Crystal  Space group  System  Functional  Remark  Surface energy [J/m2]
tantalum niobium oxide (TaNbO₅)  P2₁/m, #11  (010) surface, 5.8 Å thin film  DFT (PBE)  -  0.6
rubidium molybdenum telluride (RbMo₃Te₃)  P6₃/m, #176  (0001) surface, 9.1 Å thin film  PET-OMAD-S (machine-learned potential)  -  0.8
chalcopyrite copper indium diselenide(110) surface  I4̄2d, #122  6.1 Å thin film  revPBE+D3  doubtful: it includes the strain energy of another functional's geometry  0.7
AlPO4  I-4  (100) surface, 7.6 Å film  DFT (PBE)  doubtful: it includes the strain energy of another functional's geometry  1.1
ruthenium (Ru)  Fm3̄m, #225  (001) surface, 13.1 Å thin film  DFT (PBE)  doubtful: it includes the strain energy of another functional's geometry  3.1
cassiterite (tin dioxide)  -  (001) surface, 8.1 Å thin film  rigid-ion Morse (force field)  -  2.6
LaLuO3  Pnma  (100) surface, 8.8 Å film  DFT (PBE)  doubtful: it includes the strain energy of another functional's geometry  1.0
VAuZn₂ intermetallic  P4/mmm, #123  (110) surface, 7.7 Å thin film  DFT (PBEsol)  -  1.5